surface reaction MoO2Cl2(ads) + BH2(ads) → MoO2Cl(ads) + BH2Cl(ads) on Mo(111) by RPBE//rev-vdW-DF2 (remark: the saddle has no imaginary mode on a rigid slab; the barrier may be too low, as DFT didn't follow the whole path; the saddle is mainly another motion than the bond's breaking) → activation barrier from the separately adsorbed reactants 1.51 eV
reaction SiCH3* + H* → CH4* + Si* on Si-terminated tetragonal MoSi2(112) precovered with 14.5 O per nm², 1.24 nm² cell by r2SCAN+rVV10//rev-vdW-DF2 (remark: the same calculation in rev-vdW-DF2 missed its lab check on clean surfaces' barriers; the surface itself rearranges; the layer rearranges into a higher form than its reference, and a lower one may exist; the layer has a lower arrangement that the search missed; may include a further rebuilding of the surface; a lower minimum lies just before the saddle) → activation barrier from the separately adsorbed reactants 1.74 eV
reaction Ti(N(CH3)2)2* + H* → Ti(N(CH3)2)* + HN(CH3)2* on Si/Ti-terminated Ti5Si3(0001) by RPBE//rev-vdW-DF2 (remark: its magnetic state may differ from rev-vdW-DF2's; the program warned about an electronic state; the saddle is only one stage's, and another may be higher; DFT didn't follow the whole path) → activation barrier from the separately adsorbed reactants 1.91 eV
the reaction Ir(MeCp)(chd)* + O* → Ir(MeCp)* + cyclo[CH(O)CHCH2CH2CHCH]* on Ir(111) precovered with 7.4 O per nm², 1.61 nm² cell, chd: 1,3-cyclohexadiene by RPBE//rev-vdW-DF2 (remark: an adsorbed state may be short-lived; the path may rise further; only an estimate, as no saddle converged) → activation barrier from the separately adsorbed reactants 1.72 eV
reaction of adsorbed cyclo[C(O)CH2CHCHCHCHCHCH] with adsorbed O to adsorbed cyclo[C(O)CHCHCHCHCHCHCH] and OH on Cu(111) by r2SCAN+rVV10//rev-vdW-DF2 (remark: the same calculation in rev-vdW-DF2 missed its lab check) → activation barrier from the separately adsorbed reactants 0.83 eV
the reaction AlH3Cl* + TiCl3* → TiHCl3* + AlH2Cl* on Al-terminated Al3Ti(110) by r2SCAN+rVV10//rev-vdW-DF2 (remark: the same calculation in rev-vdW-DF2 missed its lab check; may include the slab's own magnetism; the saddle is only one stage's, and another may be higher; DFT didn't follow the whole path) → activation barrier from the separately adsorbed reactants 0.75 eV
RuCl2(CO)3* + Si* → RuCl(CO)3* + SiCl* on Ru(0001) by rev-vdW-DF2 (remark: this method missed its lab check; only an estimate, as no saddle converged; further bonds break past the saddle) → activation barrier from the separately adsorbed reactants 0.56 eV
BCl* + H* -> HCl* + B* step on the Rh(111) slab by RPBE//rev-vdW-DF2 → activation barrier from the separately adsorbed reactants 2.09 eV
reaction W(Cp)* + O* → W* + cyclo[CH(O)CHCHCHCH]* on W(110) by optB88-vdW//rev-vdW-DF2 (remark: the same calculation in rev-vdW-DF2 missed its lab check; the saddle is only one stage's, and another may be higher; the barrier may be too low, as DFT didn't follow the whole path; DFT didn't follow the whole path) → activation barrier from the separately adsorbed reactants 2.35 eV
conversion of adsorbed Al(C2H5)2 and adsorbed RhF6 into adsorbed Al(C2H5)2F and adsorbed RhF5 on Al/Rh-terminated RhAl(110) by optB88-vdW//rev-vdW-DF2 (remark: the same calculation in rev-vdW-DF2 missed its lab check; only an estimate, as no saddle converged; the top lies below the separated reactants or products) → activation barrier from the separately adsorbed reactants -1.23 eV
the reaction H2* + Br* → HBr* + H* on Si/Ti-terminated C54-TiSi2(131) (axes a < b < c) by rev-vdW-DF2 (remark: this method missed its lab check; DFT didn't follow the whole path; the top lies below the separated reactants or products) → activation barrier from the separately adsorbed reactants 1.66 eV
H2(ads) + Cl(ads) → HCl(ads) + H(ads) on Si-terminated tetragonal WSi2(112) by rev-vdW-DF2 (remark: this method missed its lab check) → activation barrier from the separately adsorbed reactants 1.19 eV
reaction Ni(EtCp)* + H* → Ni* + EtCpH* on Ni/Si-terminated NiSi(111), EtCpH: 1-ethylcyclopentadiene by r2SCAN+rVV10//rev-vdW-DF2 (remark: the same calculation in rev-vdW-DF2 missed its lab check; the saddle is only one stage's, and another may be higher; DFT didn't follow the whole path) → activation barrier from the separately adsorbed reactants 2.13 eV
reaction of adsorbed Al(CH3)2 with adsorbed TiCl4 to give adsorbed Al(CH3)2Cl and adsorbed TiCl3 on Al-terminated γ-TiAl(110) by RPBE//rev-vdW-DF2 (remark: may include the slab's own magnetism; only an estimate, as no saddle converged) → activation barrier from the separately adsorbed reactants 0.41 eV
Langmuir–Hinshelwood step SiI* + H* → HI* + Si* on Si-terminated NiSi2(111) by r2SCAN+rVV10//rev-vdW-DF2 (remark: the same calculation in rev-vdW-DF2 missed its lab check) → activation barrier from the separately adsorbed reactants 1.22 eV